Computed values

CSi2SrW2 (No. 123) | LAK | formation energy: -0.15 eV/atom
BaPb2S3 (P-3m1) | LDA | formation energy: -1.13 eV/atom
AsGeLa2Pd2 (No. 187) | rev-vdW-DF2 | formation energy: -1.07 eV/atom
MoN3Sc (No. 40) | PET-OMat-S (machine-learned potential) | formation energy: -0.90 eV/atom
full-Heusler MnRh2Ti | optB86b-vdW (remark: doubtful: it includes the strain energy of another functional's geometry) | formation energy: -0.52 eV/atom
Pt2RhSc (No. 123) | LDA (remark: doubtful: it includes the strain energy of another functional's geometry) | formation energy: -0.94 eV/atom
ordered ZrAs0.5P0.5 (No. 160) | PBEsol | formation energy: -1.37 eV/atom
Cu2LuTe4Y (No. 10) | r2SCAN+D3(BJ)-ATM | formation energy: -1.02 eV/atom